Simulation summary

Q: What does B3LYP-D4/C-PCM give for the second transition state in the aqueous cleavage of the Si-O bond of Si(OH)3-OAl(OH)2(H2O) (a cluster model of a silicate of Al) by HF with H3O⁺ (3 further explicit waters, etchant at 1 mol/L, its parts already together, associative path; at this point: H transfer)?
A: The Si-O distance (bond to the leaving group) is 1.775 Å and the magnitude of the imaginary frequency is 614 cm-1.

Q: What does B3LYP-D4/C-PCM give for the first intermediate in the aqueous cleavage of the Si-O bond of Si(CH2Cl)(OH)2-OSiH3 (a cluster model of a low-k film or a silane's monolayer) by water (3 further explicit waters, in pure water, associative path; at this point: adduct)?
A: The Si-O distance (bond to the leaving group) is 1.770 Å.

Task: estimate the B3LYP-D4/C-PCM result for the second intermediate in the aqueous cleavage of the Si-O bond of SiF3-OB(OH)2 (a cluster model of borosilicate glass) by acid hydrolysis with H3O⁺ (3 further explicit waters, etchant at 1 mol/L, associative path; at this point: adduct).
Answer: Si-O distance (bond to the leaving group) 1.696 Å

Task: estimate the B3LYP-D4/C-PCM result for the transition state in the aqueous cleavage of the Si-O bond of Si(CH3)3-OSiH3 (a cluster model of a low-k organosilicate) by HF with acetic acid (3 further explicit waters, etchant at 1 mol/L, its parts already together, direct path with no adduct; at this point: Si-F forms, Si-O breaks and 2 H transfers).
Answer: Si-O distance (bond to the leaving group) 1.821 Å, magnitude of the imaginary frequency 141 cm-1, Si-F distance (forming bond) 2.175 Å and angle between the forming bond and the bond to the leaving group 175 degrees

Task: estimate the B3LYP-D4/C-PCM result for the first intermediate in the aqueous cleavage of the Si-O bond of Si(OH)3-OGe(OH)3 (a cluster model of SiGe's oxide) by acid hydrolysis with H3O⁺ (3 further explicit waters, etchant at 1 mol/L, associative path; at this point: adduct).
Answer: Si-O distance (bond to the leaving group) 1.782 Å

Q: What does B3LYP-D4/C-PCM give for the first transition state for hydrolysis of the Si-O bond of the SiO2 cluster model Si(OSiH3)(OH)F-OSiH3 in aqueous solution (3 further explicit waters, in pure water, associative path; at this point: Si-O forms)?
A: The Si-O distance (bond to the leaving group) is 1.633 Å, the magnitude of the imaginary frequency is 105 cm-1, the Si-O distance (forming bond) is 2.230 Å and the angle between the forming bond and the bond to the leaving group is 83 degrees.

Q: What does B3LYP-D4/C-PCM give for the second transition state in the aqueous cleavage of the Si-O bond of Si(OSiH3)2F-OSiH3 (a cluster model of SiO2) by two HF (3 further explicit waters, etchant at 1 mol/L, its parts already together, associative path; at this point: 2 H transfers)?
A: The Si-O distance (bond to the leaving group) is 1.828 Å and the magnitude of the imaginary frequency is 440 cm-1.

Q: What does B3LYP-D4/C-PCM give for the first transition state in the aqueous cleavage of the Si-O bond of Si(CH2Cl)(OH)2-OSiH3 (a cluster model of a low-k film or a silane's monolayer) by F⁻ (3 further explicit waters, etchant at 1 mol/L, associative path; at this point: Si-F forms)?
A: The Si-O distance (bond to the leaving group) is 1.675 Å, the magnitude of the imaginary frequency is 111 cm-1, the Si-F distance (forming bond) is 2.201 Å and the angle between the forming bond and the bond to the leaving group is 177 degrees.

Task: estimate the B3LYP-D4/C-PCM result for the second transition state in the aqueous cleavage of the Si-O bond of Si(OSiH3)(OH)2-OSiH3 (a cluster model of SiO2) by OH⁻ with N(CH3)4⁺ (3 further explicit waters, etchant at 1 mol/L, its parts already together, associative path; at this point: Si-O breaks).
Answer: Si-O distance (bond to the leaving group) 2.290 Å and magnitude of the imaginary frequency 193 cm-1

Q: What does B3LYP-D4/C-PCM give for the reaction intermediate for Si–O bond cleavage by F⁻ in Si(OSiH3)3-OH (SiO2 cluster model) in aqueous solution (3 further explicit waters, etchant at 1 mol/L, associative path; at this point: adduct)?
A: The Si-O distance (bond to the leaving group) is 1.685 Å, the Si-F distance (new bond) is 1.777 Å and the angle between the new bond and the bond to the leaving group is 88 degrees.

Task: estimate the B3LYP-D4/C-PCM result for the first transition state in the aqueous cleavage of the Si-O bond of Si(OH)3-OAl(OH)2(H2O) (a cluster model of a silicate of Al) by water (helped by H3PO4) (3 further explicit waters, etchant at 1 mol/L, associative path; at this point: Si-O forms).
Answer: Si-O distance (bond to the leaving group) 1.600 Å, magnitude of the imaginary frequency 140 cm-1, Si-O distance (forming bond) 2.278 Å and angle between the forming bond and the bond to the leaving group 82 degrees

Q: What does B3LYP-D4/C-PCM give for the third intermediate in the aqueous cleavage of the Si-O bond of Si(OPO(OH)2)(OSiH3)2-OSiH3 (a cluster model of SiO2) by H3PO4 (3 further explicit waters, etchant at 1 mol/L, associative path; at this point: adduct)?
A: The Si-O distance (bond to the leaving group) is 1.906 Å.

Task: estimate the B3LYP-D4/C-PCM result for the first intermediate in the aqueous cleavage of the Si-O bond of Si(OH)3-OH by H2O2 (keeping its O-O bond) (3 further explicit waters, etchant at 1 mol/L, associative path; at this point: adduct).
Answer: Si-O distance (bond to the leaving group) 1.679 Å

Q: What does B3LYP-D4/C-PCM give for the second intermediate in the aqueous cleavage of the Si-O bond of Si(OH)3-OH by HF with H3PO4 (3 further explicit waters, etchant at 1 mol/L, its parts already together, associative path; at this point: adduct)?
A: The Si-O distance (bond to the leaving group) is 1.872 Å, the Si-F distance (new bond) is 1.694 Å and the angle between the new bond and the bond to the leaving group is 179 degrees.

Q: What does B3LYP-D4/C-PCM give for the intermediate in the aqueous cleavage of the Si-O bond of Si(CH3)2(OH)-OSiH3 (a cluster model of a low-k organosilicate) by HF2⁻ (3 further explicit waters, etchant at 1 mol/L, associative path; at this point: adduct)?
A: The Si-O distance (bond to the leaving group) is 1.966 Å, the Si-F distance (new bond) is 1.772 Å and the angle between the new bond and the bond to the leaving group is 172 degrees.

Task: estimate the B3LYP-D4/C-PCM result for the first transition state in the aqueous cleavage of the Si-O bond of Si(OH)3-OAs(OH)2 (a cluster model of arsenic-doped oxide) by acid hydrolysis with H3O⁺ (3 further explicit waters, etchant at 1 mol/L, associative path; at this point: Si-O forms and H transfer).
Answer: Si-O distance (bond to the leaving group) 1.763 Å, magnitude of the imaginary frequency 108 cm-1, Si-O distance (forming bond) 2.220 Å and angle between the forming bond and the bond to the leaving group 177 degrees

Task: estimate the B3LYP-D4/C-PCM result for the third transition state in the aqueous cleavage of the Si-O bond of Si(OSiH3)2F-OSiH3 (a cluster model of SiO2) by H2O2 (keeping its O-O bond) (3 further explicit waters, etchant at 1 mol/L, associative path; at this point: Si-O breaks).
Answer: Si-O distance (bond to the leaving group) 2.316 Å and magnitude of the imaginary frequency 123 cm-1

Task: estimate the B3LYP-D4/C-PCM result for the first transition state in the aqueous cleavage of the Si-O bond of Si(CH3)2(CH2OC(O)(C(CH3)(=CH2)))-OCH2CH3 by acid hydrolysis with H3O⁺ (3 further explicit waters, etchant at 1 mol/L, associative path; at this point: Si-O forms and H transfer).
Answer: Si-O distance (bond to the leaving group) 1.816 Å, magnitude of the imaginary frequency 74 cm-1, Si-O distance (forming bond) 2.479 Å and angle between the forming bond and the bond to the leaving group 177 degrees

Q: What does B3LYP-D4/C-PCM give for the first transition state in the aqueous cleavage of the Si-O bond of Si(CH3)3-OSiH3 (a cluster model of a low-k organosilicate) by F⁻ with NH4⁺ (3 further explicit waters, etchant at 1 mol/L, its parts already together, associative path; at this point: Si-F forms)?
A: The Si-O distance (bond to the leaving group) is 1.784 Å, the magnitude of the imaginary frequency is 102 cm-1, the Si-F distance (forming bond) is 2.224 Å and the angle between the forming bond and the bond to the leaving group is 177 degrees.

Task: estimate the B3LYP-D4/C-PCM result for the first transition state in the aqueous cleavage of the Si-O bond of Si(OSiH3)F2-OSiH3 (a cluster model of SiO2) by water (helped by NH4⁺) (3 further explicit waters, etchant at 1 mol/L, associative path; at this point: Si-O forms).
Answer: Si-O distance (bond to the leaving group) 1.624 Å, magnitude of the imaginary frequency 167 cm-1, Si-O distance (forming bond) 2.261 Å and angle between the forming bond and the bond to the leaving group 82 degrees

Task: estimate the B3LYP-D4/C-PCM result for the first transition state in the aqueous cleavage of the Si-O bond of Si(OSi(OH)3)(OH)2-OSi(OH)3 (a cluster model of SiO2) by F⁻ (3 further explicit waters, etchant at 1 mol/L, associative path; at this point: Si-F forms).
Answer: Si-O distance (bond to the leaving group) 1.637 Å, magnitude of the imaginary frequency 165 cm-1, Si-F distance (forming bond) 2.109 Å and angle between the forming bond and the bond to the leaving group 83 degrees

Q: What does ωB97X-D3(BJ) give for the gas-phase reaction Si(CH3)3(OCH3) + C6H5OH → Si(CH3)3(OC6H5) + CH3OH (second reactant: a molecular model of a phenolic hydroxyl; surface modeled: an oxidised carbon mask, or a resist)?
A: The Si-O distance (new bond in the first product) is 1.67 Å, the Si-O Mayer bond order (new bond in the first product) is 1.07, the Hirshfeld charge on the Si in the first product is 0.44 e, the H-O distance (new bond in the second product) is 0.96 Å and the H-O Mayer bond order (new bond in the second product) is 0.98.

Task: estimate the ωB97X-D3(BJ) result for gaseous Si(OMe)2(OiPr) (name: isopropoxodimethoxosilicon).
Answer: Si-O distance (center to ligand) 1.642 Å, smallest O-Si-O angle 108 degrees and largest O-Si-O angle 109 degrees

Q: What does B3LYP-D4/C-PCM give for TS3 (SiF3-OSi(OH)3 + H2SO4, Si–O cleavage path, SiO2 cluster model, aq.) (3 further explicit waters, etchant at 1 mol/L, its parts already together, associative path; at this point: H transfer)?
A: The Si-O distance (bond to the leaving group) is 1.877 Å and the magnitude of the imaginary frequency is 259 cm-1.